HISS gives Br4Cl2ReTl2(110) (C2/m, no. 12) (film thickness 23.0 Å) (remark: not the ground state) a maximum local spin moment of 2.188 Bohr magnetons.
r²SCAN predicts that gadolinium-site molybdenum (site 2 of 2) in Gd2O3 (Ia-3, no. 206) (1 out of 16) has a total spin moment m_s of the cell of 108 Bohr magnetons and a maximum local spin moment of 6.918 Bohr magnetons.
PBEsol predicts that TeY5(110) (P4/mmm, no. 123) (film thickness 5.4 Å) has a WF of 3.1 eV.
HSE06 gives CGe2Mo2Y2(100) (C2/m, no. 12) (film thickness 9.2 Å) an electronic density of states near the Fermi level (within about 0.2 eV) of 0.390 states/eV per atom.
PET-OMat-S (machine-learned potential) gives a neutral Nb vacancy (8-fold site) in Nb6WRh (I4/mmm) (32-atom cell, from the pure elements) a defect formation energy of 2.9 eV.
HISS predicts that P substituting for N in MnN (I4/mmm) (1 in 16) (remark: doubtful) has a total spin moment m_s of the cell of 0.678 Bohr magnetons.
PBEsol predicts that ScTiSi (P4/nmm) has an electronic density of states near the Fermi level (within about 0.2 eV) of 0.888 states/eV per atom, a Voigt–Reuss–Hill shear modulus of 53.84 GPa, a Young's modulus (Voigt–Reuss–Hill average) of 138.6 GPa, an elastic stiffness constant C11 of 145.8 GPa, an elastic stiffness constant C12 of 104.7 GPa and an elastic stiffness constant C13 of 63.01 GPa.
EV93 gives a neutral silicon vacancy defect in MgO4SiZn (Pmc21, no. 26) (periodic cell with 28 atoms) a total spin moment m_s of the cell of 1.96 Bohr magnetons and a maximum local spin moment of 0.521 Bohr magnetons.
HSE06+D3 predicts that a sheet of Hf2PtSe4Te2 (Cm) (1 layer) has a calculated energy band gap of 0.8 eV.
MACE-MPA-0 (machine-learned potential) predicts that NbW2Ge2Si4 (I4mm) has an elastic stiffness constant C44 of 142.7 GPa, a ν (Hill average) of 0.228, a v_L (polycrystal) of 6.860 km s⁻¹, a polycrystalline transverse sound velocity of 4.073 km s⁻¹ and a Debye temperature (elastic) of 552.5 K.
HSE06 gives CoIr2(001) (C2/m, no. 12) (film thickness 12.0 Å) (remark: doubtful: it includes the strain energy of another functional's geometry) an E_surf of 2.6 J m⁻².
r²SCAN predicts that orthorhombic Np(001) (film thickness 8.3 Å) has an average nearest-neighbour interatomic distance of 2.399 angstrom, a separation of the film's two opposite outermost atomic planes of 8.005 angstrom and a smallest interatomic separation of 2.318 angstrom.
r²SCAN predicts that ordered Zr0.6Ti0.4N (Immm, no. 71) has an a of 3.143 angstrom, a b-axis lattice constant of 4.476 angstrom, a c lattice constant of 15.77 angstrom, a mass density of 6.582 g/cc, an average nearest-neighbour interatomic distance of 2.186 angstrom and a smallest interatomic separation of 2.132 angstrom.
HSE06+D3(BJ) gives a sheet of NbF4 (I4/mmm) (1 layer) (remark: doubtful: it includes the strain energy of another functional's geometry) a formation enthalpy of -2.9 eV/atom.
HSE06+D3(BJ) gives a free-standing 2D crystal of NbS8SnTi2 (C2, no. 5) (1 monolayer) an electronic density of states near the Fermi level (within about 0.2 eV) of 0.261 states/eV per atom.
OFR2 predicts that FeSc5Zn4 (P4/mmm, no. 123) has an electronic density of states near the Fermi level (within about 0.4 eV) of 0.759 states/eV per atom.
r²SCAN predicts that CrFe3Sb4(10-10) (P-3m1, no. 164) (film thickness 3.4 Å) has an electronic density of states near the Fermi level (within about 0.2 eV) of 0.484 states/eV per atom, a DOS spin polarization near E_F of -53.63 % and a maximum local spin moment of 3.831 Bohr magnetons.
r2SCAN+SOC predicts that CaPdPtGe2 (Cmme) has an electronic density of states near the Fermi level (within about 0.4 eV) of 0.449 states/eV per atom.
r²SCAN predicts that Ba2In4IrPd(010) (Amm2, no. 38) (film thickness 6.8 Å) has an electronic density of states near the Fermi level (within about 0.2 eV) of 0.421 states/eV per atom.
LDA predicts that aluminum-site cadmium in Al3Fe2NiU3 (P-62m, no. 189) (1 out of 9) (remark: doubtful: it includes the strain energy of another functional's geometry) has a substitution energy E_sub of 1.2 eV.
LDA gives a free-standing 2D crystal of Se4SnZr (P21/m, no. 11) (thickness of 2 layers) an electron affinity χ of 5.4 eV.
PBEsol+D3 predicts that AgGe2P3 (Cc) has a calculated energy band gap of 0.0 eV.
PBEsol predicts that N3Y4(100) (I4/mmm, no. 139) (film thickness 7.3 Å) has an E_surf of 1.1 J m⁻².
Hartree-Fock predicts that Ta2VO6 (C2/m) has a calculated energy band gap of 12.3 eV.